First-principles data

Q: What does DFT-PBEsol give for randomly placed P atoms on Ta sites in Ta [Im-3m] (6.0 per 100 lattice sites)?
A: The typical distance from P to the nearest P is 3.86 Å, the typical distance from P to the nearest Ta is 2.58 Å and the typical distance from Ta to the nearest Ta is 2.77 Å.